Within r2SCAN+rVV10, the reaction C5H9O2* + H2 → tBuCOOH + H* at a full inhibitor layer of pivalic acid (bound by tBuCOOH + OH* → C5H9O2* + H2O; 0.7 per nm²) on methylated a-SiO₂ (SiOCH model) with 2.8 Si-CH₃ and 1.4 OH per nm² (cell footprint 1.45 nm²) (remark: one patch of a glass that a learned potential made; the slab may have a lower form) is found to have a Bader charge of the reacting Si atom at the transition state of 3.30 e. The reaction CH3(g) + H* → CH4(g) (abstraction by a radical) at a surface Si atom at a step's edge on step-and-terrace 4H-SiC(0001̄) surface, H-covered, with a step height of one bilayer (cell cross-section 2.62 nm² parallel to the surface) was studied in r2SCAN+rVV10, where its Bader charge of the reacting Si atom at the transition state equals 2.72 e, its Bader charge of the reacting H atom at the transition state equals -0.50 e and its Bader charge of the reacting C atom at the transition state equals -0.11 e. The etch step (*N)2(*NH)SiBr + HF(g) → (*N)2SiBrF···*NH2 (HF adding across the Si-N back bond (to *NH)) on NH₂/NH-terminated β-Si₃N₄(0001) (6.0 NH₂/nm², 6.0 NH/nm²) (computational cell spanning 1.50 nm² in the surface plane) was studied in r2SCAN+rVV10 (remark: charges from the smooth valence density), where its Bader charge of the reacting Si atom at the transition state equals 2.97 e, its Bader charge of the reacting N atom at the transition state equals -1.92 e, its Bader charge of the reacting F atom at the transition state equals -0.82 e and its Bader charge of the reacting H atom at the transition state equals 0.57 e. The reaction GeH4 → GeH3* + H* (with the H going to the surface's N or O, opening one of the surface's Si-N bonds) on amorphous Si2N2O with 1.7 NH2, 3.4 OH and 3.4 NH per nm² (1.18 nm² cell) was studied in r2SCAN+rVV10 (remark: an unconfirmed saddle; one patch of a glass that a learned potential made; the slab has a lower form), where its Bader charge of the reacting Si atom at the transition state equals 3.15 e, its Bader charge of the reacting N atom at the transition state equals -1.77 e, its Bader charge of the reacting Ge atom at the transition state equals 0.53 e and its Bader charge of the reacting H atom at the transition state equals 0.46 e.